Calculated properties

Within DFT (r2SCAN), an O atom (bonded to 2 In and 2 Ga; to 1 In and 2 Ga without the defect; 2.41 Å from the defect) at interstitial H (charge -1; as H on metal; nearest metals Ga at 1.6 Å, Ga at 1.8 Å, Ga at 2.6 Å, Zn at 2.7 Å and Zn at 3.4 Å) in low-density non-crystalline InGaZnO4 (mass density 5.24 g/cm³) (remark: such values missed their lab check; a learned potential made the glass; usually not the lowest form at this charge) is found to have a quadrupole coupling C_Q of ¹⁷O of -1.88 MHz and a field-gradient asymmetry η of 0.63.